DFT results

Calculations on monoclinic Na2InAlSn4 (P21, No. 4) with DFT-r2SCAN yield an average volume per atom of 29 Å^3/atom.
Calculations on tetragonal Mg5Al16O3 (I4/mmm, No. 139) with DFT-r2SCAN yield an average volume per atom of 15 Å^3/atom.